Within PBE, the (001) surface of KNi2As2 (space group I4/mmm) (no spin) is found to have an E_vac − E_F of 1.19 eV.

Within r2SCAN, a LaRhSi(201) slab (space group P2₁3) is found to have an E_vac − E_F of 3.64 eV.

Within r2SCAN+rVV10, a ScRu₂Sb(111) slab (space group Fm3̄m) is found to have an E_vac − E_F of 3.11 eV.

a ZrIn₃(110) slab (space group I4/mmm) was studied in r2SCAN+rVV10, where its E_vac − E_F equals 4.04 eV.

The (110) surface of PtPbBi (space group F-43m) was studied in r2SCAN+rVV10, where its E_vac − E_F equals 4.22 eV.

The (311) surface of ZrPtZn2 (space group Fm-3m) was studied in r2SCAN, where its E_vac − E_F equals 4.13 eV.

a LaAuAl₃(110) slab (space group I4mm) was studied in PBE, where its E_vac − E_F equals 3.82 eV.

Within r2SCAN, the (0001) surface of Pb2BiTe4 (space group R-3m) is found to have an E_vac − E_F of 5.63 eV.